V4Mn3NdO12 (Im-3), (211) slab by DFT-r2SCAN -> γ_surf 1.40 J/m2
Er5Sc2Pd2Sn2 (Imm2), (001) surface by DFT-r2SCAN -> γ_surf 1.16 J/m2
Ru2FeSi (Fm-3m), (331) surface by r2SCAN+rVV10 -> γ_surf 3.12 J/m2
α-zirconium oxyphosphate, (10-1) slab by DFT-r2SCAN -> γ_surf 0.55 J/m2
PrRh2Ge2 (I4/mmm), (105) surface by DFT-r2SCAN -> γ_surf 1.33 J/m2
Al2Cu4Ti3 (P-3m1), (11-20) slab by DFT-r2SCAN -> γ_surf 1.85 J/m2
Cu2V (I4/mmm), (105) slab by DFT-r2SCAN -> γ_surf 2.04 J/m2
Co7Ti2 (Fmmm), (131) slab by DFT-r2SCAN -> γ_surf 2.43 J/m2
PdCoV6 (Pm-3), (100) slab by DFT-r2SCAN -> γ_surf 2.73 J/m2
ScZn11Al (C2/m), (11-1) surface by DFT-r2SCAN -> γ_surf 0.98 J/m2
Mg2AsN3 (Cmc21), (001) surface by DFT-r2SCAN (remark: may be polar) -> γ_surf 1.79 J/m2
HfTa2C2 (Immm), (010) surface by DFT-PBEsol -> γ_surf 2.45 J/m2
TiZr2N (P63/mmc), (0001) slab by DFT-r2SCAN -> γ_surf 2.10 J/m2
Ca2GaPN4 (I-4), (101) surface by DFT-r2SCAN (remark: may be polar) -> γ_surf 1.46 J/m2
BeZn3Te4 (P-43m), (211) slab by DFT-r2SCAN -> γ_surf 0.50 J/m2
Al16Pd7Sc6 (Fm-3m), (331) slab by r2SCAN+rVV10 -> γ_surf 1.72 J/m2